Computed values

compound  symmetry  system  method  remark  computed largest eigenvalue gap in the neighborhood of the Fermi level [eV]
PNO  I212121  neutral N vacancy, 48-atom cell  DD-RSH-CAM  doubtful  3.655